Computed values

[vdW-DF3-opt2] Nb4Mo2Si3Ge (Immm, No. 71) (remark: doubtful: it includes the strain energy of another functional's geometry): formation energy = -0.48 eV per atom
[PBEsol] LaHf5N4 (C2/m, No. 12): density of states within about 0.2 eV of the Fermi level = 0.412 states/eV per atom
[r2SCAN] FeIr3Pd3 (Cm) (remark: not the ground state): net magnetic moment = 0.61 μB per atom
[HSE06] CsAgPdSe2 (Imm2): formation energy = -0.53 eV per atom
[PBEsol] CsFe2P2 (I4/mmm, No. 139), at the lattice parameters of CsFe2As2: elastic Debye temperature = 257.6 K
[SevenNet-0+D3(BJ) (machine-learned potential)] Li2MgCl2Br2 (Cmmm): shear modulus (Hill average) = 17.14 GPa, Young's modulus (Hill average) = 44.01 GPa, Poisson's ratio (Hill average) = 0.283, longitudinal speed of sound in a polycrystal = 4.244 km/s, transverse speed of sound in a polycrystal = 2.333 km/s, elastic Debye temperature = 284.1 K
[MACE-MPA-0 (machine-learned potential)] Sc3TiN4 (P2/c, No. 13): formation energy = -1.93 eV per atom
[HSE06] Cs3RbOI2 (Immm, No. 71): density = 3.858 g/cm³, mean distance to the nearest neighbour = 3.148 Å, lattice constant a = 5.736 Å, lattice constant b = 5.908 Å, lattice constant c = 19.15 Å, mean distance from the I site to its 9 nearest neighbours = 4.046 Å